According to r2SCAN, tetragonal Zn8Ge (#139) has a mean density of states in a window of roughly ±0.2 eV centred on E_F of 0.271 states/eV per atom.